formula & space group & theory & remark & excess enthalpy over a mechanical mixture of I4/mmm Cs2CaH4 and I4/mmm Rb2CaH4 [meV per atom] \\
\hline
orthorhombic CsRbCaH4 & Cmcm, No. 63 & revM06 & doubtful: it includes the strain energy of another functional's geometry & 4.819 \\